Computed values

DFT (r2SCAN) run on Pd13B2 [P-1], (131) surface, ending in Pd13B2 over Pd13B2 finished: work function = 5.04 eV
r2SCAN+rVV10 run on In3Te4 [R-3m], (10-14) surface, ending in Te over In finished: work function = 4.84 eV
DFT (r2SCAN) run on rock-salt tin arsenide, (111) surface, top layer Sn, then As finished: work function = 4.49 eV
DFT (r2SCAN) run on Cu3Zn [Pm-3m], (111) surface, top layer Cu3Zn, then Cu3Zn finished: work function = 4.86 eV
DFT (r2SCAN) run on YCo2RhSi2 [Imma], (110) surface, top layer Si, then Rh finished: work function = 4.78 eV
DFT (r2SCAN) run on YAg2Si2 [I4/mmm], (001) surface, top layer 2 Ag, then Si finished: work function = 4.27 eV
DFT (r2SCAN) run on Ni2Zn3Ge [Fd-3m], (110) surface, top layer half a plane of NiZn2, then Ni2Zn2Ge finished: work function = 4.41 eV
DFT (r2SCAN) run on Ti2MnGa [P4/mmm], (001) surface, top layer Ti, then Mn finished: work function = 3.60 eV
DFT (r2SCAN) run on CeB2C [R-3m], (10-11) surface, top layer half a plane of B2C, then Ce finished: work function = 3.23 eV
r2SCAN+rVV10 run on Tb6FeSb2 [P-62m], (11-20) surface, top layer Tb, then 2 Tb finished: work function = 3.16 eV
DFT (r2SCAN) run on PrRu4Sb12 [Im-3], (100) surface, ending in PrSb4 over 4 Sb finished: work function = 4.43 eV
DFT (r2SCAN) run on Y3Rh3Ga8 [Immm], (011) surface, top layer half a plane of Ga, then Rh finished: work function = 4.10 eV
DFT (r2SCAN) run on Zr5MnZn4 [P4/mmm], (001) surface, top layer Zn, then Zr, Zn, Zr, Zn, Zr and Zn finished: work function = 4.21 eV
DFT (r2SCAN) run on ErPdZn [P-62m], (10-10) surface, ending in half a plane of Zn over Pd finished: work function = 3.80 eV
DFT (r2SCAN) run on TaV2O6 [P42/mnm], (110) surface, ending in 3 O over Ta2V4O6 finished: work function = 5.12 eV
DFT (r2SCAN) run on Chevrel-phase SrMo6S8, (10-11) surface, top layer S, then MoS finished: work function = 5.48 eV